HSE06@PBE predicts that a (001)-oriented film of GeO2 (about 7 Å thick) has an IP of 8.44 eV.
GGA-PBE gives a C substitutional on N (site 1 of 2) in Sc5N4P (R-3m, No. 166) (1 in 16) (remark: doubtful) a substitution energy E_sub of 2.57 eV.
GGA-PBE gives BaSrHfTiO6 (F-43m, No. 216) a modulus of rigidity (Hill average) of 99.91 GPa, an E_VRH of 249.0 GPa, a max. Γ phonon freq. (computed cell) of 789.2 cm^-1, a Poisson's ratio from the Hill-averaged bulk and shear moduli of 0.246, a longitudinal wave velocity of the polycrystalline aggregate of 6.639 km s⁻¹ and a speed of sound (shear waves, polycrystal) of 3.853 km s⁻¹.
BLYP gives WRh3 (P6_3/mmc, No. 194) (remark: doubtful: it includes the strain energy of another functional's geometry) a formation energy from the elements of -0.19 eV/atom.